At the DFT-PBEsol level, O diffusing through the bulk of bcc Mo (remark: the same calculation in r2SCAN missed its lab check) shows an energy of substitutional O above the most favourable O configuration there of 0.21 eV and an energy difference between interstitial O and the most stable state of O there of 0.00 eV.

According to DFT-PBEsol, O diffusion along the Σ7 (321)[-111] symmetric tilt grain boundary in fcc Rh (remark: the same calculation in r2SCAN missed its lab check) has an energy of substitutional O above the most favourable O configuration there of 0.21 eV and an energy difference between interstitial O and the most stable state of O there of 0.00 eV.